{"compound": "low-density amorphous structure of InGaZnO4 at 4.75 grams per cubic centimetre", "system": "O atom (neighbours Zn at 1.96 Å (which has 4 O), In at 2.28 Å (5 O), In at 2.30 Å (6 O), In at 2.31 Å (3 O); 3.04 Å from the defect) at an O vacancy holding one H (charge -1; as H on metal; the missing O was bonded to 2 In and 1 Zn; nearest metals In at 1.4 Å, In at 2.4 Å, Zn at 2.6 Å, Ga at 3.1 Å and In at 3.7 Å)", "method": "HSE06 on r2SCAN geometries", "remark": "such values missed their lab check; a learned potential made the glass; metals trap two of the electrons, and in HSE06 such forms are almost never as stable as charge +1; the sign means little, as η is near 1", "quadrupole coupling C_Q of ¹⁷O [MHz]": -2.08, "field-gradient asymmetry η": 0.90}